DFT results

compound & space group & method & remark & formation energy per atom [eV per atom] & measured \\
\hline
orthorhombic NbW$_3$S$_4$Se$_4$ & Imm2 & HSE06+D3(BJ) & - & -0.9 & - \\
triclinic MnPd$_4$Au & P-1 & HSE06 & doubtful: it includes the strain energy of another functional's geometry & -0.4 & - \\
tetragonal Cd$_2$SnGeAs$_4$ & I-42m & PBEsol & - & 0.0 & - \\
monoclinic Cu$_4$Al$_3$ & C2/m & r2SCAN & - & -0.2 & - \\
rhombohedral In$_5$P$_2$BiSb$_2$ & R3m & PBEsol & - & 0.0 & - \\
wurtzite HgS & - & vdW-DF3-opt2 & doubtful: it includes the strain energy of another functional's geometry & -0.2 & HgS (α (cinnabar), P3121): formation enthalpy -58.2 kJ/mol (298 K) \\
rhombohedral W$_3$Se$_4$ & R-3 & MACE-MPA-0 (machine-learned potential) & - & -0.4 & - \\
CaLaCo2Si4 & Amm2 & PBEsol & - & -0.7 & - \\
La2CoAg & P4/mmm & PBEsol & - & -0.1 & - \\
monoclinic IrCu$_{11}$ & C2/m & HSE06 & - & 0.0 & - \\
orthorhombic EuZnGa$_2$ & Cmcm & MACE-MPA-0 (machine-learned potential) & - & -0.4 & - \\
cubic TiTe$_2$ & Pa-3 & HSE06+D3(BJ) & doubtful: it includes the strain energy of another functional's geometry & -0.7 & TiTe2 (P-3m1): formation enthalpy -50.9 kcal/mol \\
monoclinic C$_{18}$H$_8$N$_4$Te$_2$ & C2/m & BEEF-vdW & doubtful: it includes the strain energy of another functional's geometry & 0.1 & - \\
trigonal Ba$_3$Au$_2$Hg$_2$Sb$_4$ & P-3m1 & PBEsol & - & -0.7 & - \\
hexagonal VFeGaC & P6$_3$mc & MACE-MPA-0 (machine-learned potential) & - & -0.2 & - \\
K5AgAs2 & R-3m & HSE06 & - & -0.4 & - \\